Ge substituting for one Ir atom at a depth of 2.3 Å in Al/Ir-terminated IrAl(110) / r²SCAN+rVV10 on rescaled rev-vdW-DF2 geometries (remark: the same calculation in rev-vdW-DF2 missed its lab check on pure metals) / substitution energy (Ge taken from solid Ge, Ir returned to solid Ir): 2.66 eV / segregation energy (from the like site 4.4 Å deep, negative if this site is favored): -0.99 eV